DFT-r2SCAN run on Sc4Hf4Zr (C2/m) finished: reflectivity (450 nm) = 55 %, reflectivity (550 nm) = 56 %, reflectivity (633 nm) = 54 %, reflectivity (650 nm) = 55 %
DFT-r2SCAN run on Al2GaZnAg (P2_1/m) finished: reflectivity (450 nm) = 83 %, reflectivity (550 nm) = 81 %, reflectivity (633 nm) = 82 %, reflectivity (650 nm) = 82 %
DFT-r2SCAN run on W3Ta (P4/mmm) finished: reflectivity (450 nm) = 52 %, reflectivity (550 nm) = 53 %, reflectivity (633 nm) = 59 %, reflectivity (650 nm) = 60 %
DFT-r2SCAN run on HoIr2Si2 (P4/nmm) finished: reflectivity (450 nm) = 46 %, reflectivity (550 nm) = 48 %, reflectivity (633 nm) = 53 %, reflectivity (650 nm) = 53 %
DFT-r2SCAN run on SnPt2Mg3Ca2 (Cm) finished: reflectivity (450 nm) = 48 %, reflectivity (550 nm) = 50 %, reflectivity (633 nm) = 57 %, reflectivity (650 nm) = 59 %
DFT-r2SCAN run on NbNiSb (Pnma) finished: reflectivity (450 nm) = 49 %, reflectivity (550 nm) = 49 %, reflectivity (633 nm) = 51 %, reflectivity (650 nm) = 52 %
DFT-r2SCAN run on Zn3RhLa2 (Pmm2) finished: reflectivity (450 nm) = 55 %, reflectivity (550 nm) = 57 %, reflectivity (633 nm) = 63 %, reflectivity (650 nm) = 65 %
DFT-r2SCAN run on ZnIr5Mo4 (P4/mmm) finished: reflectivity (450 nm) = 63 %, reflectivity (550 nm) = 62 %, reflectivity (633 nm) = 62 %, reflectivity (650 nm) = 62 %
DFT-r2SCAN run on Pt2Ir3Rh2 (Cmmm) finished: reflectivity (450 nm) = 76 %, reflectivity (550 nm) = 78 %, reflectivity (633 nm) = 79 %, reflectivity (650 nm) = 79 %
DFT-r2SCAN run on SnRuHf (P-62m) finished: reflectivity (450 nm) = 51 %, reflectivity (550 nm) = 53 %, reflectivity (633 nm) = 49 %, reflectivity (650 nm) = 49 %
DFT-r2SCAN run on Cu2YP2 (P-3m1) finished: reflectivity (450 nm) = 30 %, reflectivity (550 nm) = 30 %, reflectivity (633 nm) = 30 %, reflectivity (650 nm) = 30 %
r2SCAN+rVV10 run on InY6Si2Te3 (C2/m) finished: reflectivity (450 nm) = 33 %, reflectivity (550 nm) = 33 %, reflectivity (633 nm) = 36 %, reflectivity (650 nm) = 36 %
DFT-r2SCAN run on Ru2NdGe2 (I4/mmm) finished: reflectivity (450 nm) = 40 %, reflectivity (550 nm) = 45 %, reflectivity (633 nm) = 49 %, reflectivity (650 nm) = 49 %
DFT-r2SCAN run on PtSbSe (P2_13) finished: reflectivity (450 nm) = 46 %, reflectivity (550 nm) = 45 %, reflectivity (633 nm) = 39 %, reflectivity (650 nm) = 38 %
DFT-r2SCAN run on AlGaZnAg3 (P2_1/m) finished: reflectivity (450 nm) = 75 %, reflectivity (550 nm) = 79 %, reflectivity (633 nm) = 81 %, reflectivity (650 nm) = 81 %
DFT-r2SCAN run on RhRuMn6 (P4/mmm) finished: reflectivity (450 nm) = 56 %, reflectivity (550 nm) = 57 %, reflectivity (633 nm) = 56 %, reflectivity (650 nm) = 56 %